Computed values

crystal  symmetry  system  theory  remark  result
molybdenum (Mo)  I4/mmm, #139  -  DFT (r2SCAN)  doubtful: the cell is unstable against strain in DFT  single-crystal elastic constant C11 459.2 GPa; single-crystal elastic constant C12 175.3 GPa; single-crystal elastic constant C13 161.6 GPa; single-crystal elastic constant C33 371.0 GPa; single-crystal elastic constant C44 35.58 GPa
RhPtW6  P4/mmm, #123  -  MACE-MPA-0 (machine-learned potential)  -  wavenumber of the lowest-lying optical phonon at the Brillouin zone centre (negative if imaginary) 58.54 cm-1
WSi2  Pnma  +1.6% biaxial strain in the (001) plane  DFT (LDA)  -  N(E) within ~0.4 eV of EF 0.103 states/eV per atom; energy relative to the unstrained structure 9.785 meV/atom; mean biaxial stress (tension positive) 6.893 GPa
CdSn2PbS4  P2/m, #10  -  DFT (LDA)  -  cell volume per atom 23 Å^3/atom
ordered CaAl1.5Ga2.5  Amm2, #38  (010)-plane biaxial strain: +3%, cell clamped out of plane  DFT (PBEsol)  -  N(E) within ~0.2 eV of EF 0.239 states/eV per atom; energy relative to the unstrained structure 15.11 meV/atom; mean biaxial stress (tension positive) 3.754 GPa
NbTi2Te4  C2/m, #12  ε_biax = +0.75% in the (001) plane  DFT (r2SCAN)  -  net magnetic moment μ 0.3 μB per atom
Mo3TiSe2Te6  P3m1, #156  -  vdW-DF2  -  N(E) within ~0.4 eV of EF 0.345 states/eV per atom
TiMoRu2  P4/mmm  -  DFT (LDA)  doubtful: the average over energy may be far from the value at the Fermi level itself, and can even change the other way  N(E) within ~0.2 eV of EF 0.776 states/eV per atom
In2Mn3Si  Cmmm, #65  -  r²SCAN+rVV10  -  N(E) within ~0.2 eV of EF 0.350 states/eV per atom; spin polarisation near the Fermi level -31.71 %
ZrTaNb  P3m1  -3.6% biaxial strain in the (0001) plane  DFT (r2SCAN)  -  589 nm reflectivity 59.47 %; k at 589 nm 3.423; RI at 193 nm 1.125; k at 193 nm 2.951
Pt4VNb3Si4  Pm, #6  -  DFT (r2SCAN)  -  heat of formation -0.8 eV atom⁻¹
MgLaPS  R-3m, #166  -  PET-MAD-S 1.6 (machine-learned potential)  -  GH 26.11 GPa; Young's modulus (Voigt–Reuss–Hill average) 67.85 GPa; single-crystal elastic constant C11 90.81 GPa; single-crystal elastic constant C12 46.42 GPa; single-crystal elastic constant C13 39.79 GPa; single-crystal elastic constant C33 76.95 GPa
SnC2N2Se2  P-1, #2  -  rev-vdW-DF2  -  electron effective mass 1.18 m0
copper(I) antimonide (Cu3Sb)  Pm-3m, #221  -  DFT (r2SCAN)  -  cell volume per atom 14 Å^3/atom
Hf2Rh6C  Fm-3m  -  vdW-DF3-opt2  -  N(E) within ~0.2 eV of EF 0.676 states/eV per atom
Fe2LaMgSb2  P-3m1, #164  -  DFT (PBEsol)  -  heat of formation -0.3 eV atom⁻¹